(100) CuNa$_{2}$As surface [#63], outermost layer Na, subsurface CuAs, from the bulk band edges; HSE06; ionization energy: 2.66 eV
(100) Pb$_{9}$O$_{4}$Br$_{10}$ surface [#85], outermost layer Pb, subsurface 2 Br, from the bulk band edges; r2SCAN+rVV10; ionization energy: 6.10 eV
rhombohedral ZnB9N [No. 166], (10-11)-oriented surface, terminated by 3 B over B, from the bulk band edges; HSE06; ionization energy: 4.77 eV
(100) AlYGeO$_{5}$ surface [#55], outermost layer a half layer of Al$_{2}$O$_{2}$, subsurface 2 O, from the bulk band edges; HSE06; ionization energy: 7.26 eV
MgGa2SnN4 [I-42m], (110) surface, ending in Ga2N2 over MgSnN2, from the bulk band edges; r2SCAN; ionization energy: 6.41 eV
(10$\bar{2}$) Tutton salt Cs$_{2}$Cr(SO$_{4}$)$_{2}$·6H$_{2}$O surface, outermost layer H, subsurface O, a half layer of H, a half layer of H, H and O, from the bulk band edges; HSE06; ionization energy: 4.48 eV
SiO2 [Cc], (001) surface, ending in half a plane of O over Si, O and O, from the bulk band edges; HSE06; ionization energy: 11.45 eV [measured: SiO2 (amorphous): ionisation energy = 9.4 eV]
(001) MoAlCa$_{2}$O$_{6}$ surface [#14], outermost layer Ca$_{2}$O$_{2}$, subsurface 2 O, from the bulk band edges; HSE06; ionization energy: 3.16 eV
ZnCoPdO4 [Imma], (101) surface, ending in half a plane of Co over Zn, from the bulk band edges; HSE06; ionization energy: 5.32 eV
(001) AgMnP$_{2}$O$_{8}$ surface [#12], outermost layer a half layer of Ag, subsurface O, from the bulk band edges; HSE06; ionization energy: 7.24 eV
(110) BeZn$_{3}$Te$_{4}$ surface [#121], outermost layer Te, subsurface 2 Zn, from the bulk band edges; HSE06; ionization energy: 5.60 eV
Pb3SnTe4 [Pmn21], (010) surface, ending in Te over Sn, from the bulk band edges; HSE06; ionization energy: 4.64 eV
SrAs2O6 [P-31m], (10-11) surface, ending in 2 O over As, from the bulk band edges; r2SCAN; ionization energy: 7.96 eV
(001) CrSrP$_{2}$O$_{7}$ surface [#14], outermost layer O, subsurface Sr, from the bulk band edges; HSE06; ionization energy: 5.45 eV
(100) Cd$_{4}$OS$_{3}$ surface [#31], outermost layer Cd$_{2}$OS, subsurface Cd, from the bulk band edges; HSE06; ionization energy: 6.32 eV
(10$\bar{1}$0) MgCN$_{2}$ surface [#194], outermost layer CN$_{2}$, subsurface 2 Mg, from the bulk band edges; HSE06; ionization energy: 6.99 eV
(001) C$_{6}$H$_{6}$Cl$_{2}$FeN$_{2}$S$_{2}$ surface [#15], outermost layer S, subsurface H, from the bulk band edges; r2SCAN+rVV10; ionization energy: 3.73 eV
LuMoO4Br [P-1], (001) surface, ending in O over Br and Mo, from the bulk band edges; r2SCAN; ionization energy: 7.93 eV
LaTa3O9 [Pnma], (100) surface, ending in Ta2O3 over O, from the bulk band edges; HSE06; ionization energy: 6.72 eV
(011) Na$_{2}$S$_{2}$O$_{6}$·2H$_{2}$O surface [#62], outermost layer O, subsurface O and Na, from the bulk band edges; HSE06; ionization energy: 8.37 eV
(111) full-Heusler TiRu$_{2}$Si surface, outermost layer Ru, subsurface Si, from the bulk band edges; r2SCAN; ionization energy: 3.81 eV
Mg4TeSe2S [P-4m2], (100) surface, ending in Mg2Se2 over Mg2TeS, from the bulk band edges; r2SCAN+rVV10; ionization energy: 5.75 eV
(110) GaZn$_{2}$O$_{2}$N surface [#36], outermost layer ZnO, subsurface ZnO, from the bulk band edges; HSE06; ionization energy: 6.60 eV
MnSnVF6 [P-31c], (10-10) surface, ending in half a plane of Sn2F4 over MnV, from the bulk band edges; HSE06; ionization energy: 4.46 eV
(10$\bar{1}$0) Sc$_{7}$BCl$_{12}$ surface [#146], outermost layer Cl, subsurface Cl, Cl, Sc (out of ScCl), Cl, Sc, Cl, ScCl and ScB, from the bulk band edges; HSE06; ionization energy: 4.35 eV
(10$\bar{4}$) PrKSiS$_{4}$ surface [#4], outermost layer K (out of K$_{2}$Pr$_{2}$Si$_{2}$), subsurface S, a half layer of K$_{2}$Pr$_{2}$Si$_{2}$, 2 S, S, S, S, 2 S, KPr$_{2}$Si$_{2}$ (out of K$_{2}$Pr$_{2}$Si$_{2}$) and 2 S, from the bulk band edges; r2SCAN+rVV10 (remark: 4f levels left out); ionization energy: 4.30 eV
(10$\bar{1}$1) Rh$_{5}$Sr$_{6}$O$_{15}$ surface [#155], outermost layer 2 O, subsurface Sr, from the bulk band edges; r2SCAN; ionization energy: 4.44 eV
luzonite-type InGa3P4 [P-43m], (110) surface, ending in P over 2 Ga, from the bulk band edges; HSE06; ionization energy: 5.78 eV
(001) ZnCdGe$_{2}$As$_{4}$ surface [#82], outermost layer a half layer of CdGe, subsurface 2 As, from the bulk band edges; r2SCAN; ionization energy: 4.46 eV
(131) SnCa$_{5}$Te$_{6}$ surface [#12], outermost layer SnCa5Te6, subsurface SnCa5Te6, from the bulk band edges; r2SCAN+rVV10; ionization energy: 4.67 eV
(110) AuSrBaAs surface [#216], outermost layer AuSrBaAs, subsurface AuSrBaAs, from the bulk band edges; r2SCAN+rVV10; ionization energy: 3.21 eV
(110) VTiBa$_{2}$O$_{6}$ surface [#139], outermost layer TiVO$_{4}$, subsurface Ba$_{2}$O$_{2}$, from the bulk band edges; HSE06; ionization energy: 6.90 eV